With GGA-PBEsol, we obtain for a (010) slab of ZnHgCdSe3 [Cm] (4.2-Å-thick slab) an ionization potential (IP) of 5.59 eV. Calculations on a (10-10) slab of LaLi3As2 [P-3m1] (14.9-Å-thick slab) with HSE12s yield an ionization potential (IP) of 4.27 eV.